Formula, Functional, Remark, E_seg relative to the same defect in bulk IrAl (negative = bound) [eV]
migration of the complex of substitutional Ru and a vacancy on Al sites along the Σ3 (111) symmetric tilt grain boundary about [1-10] in CsCl-structured IrAl, RPBE, not checked against measurements; not relaxed in its magnetic state, 0.27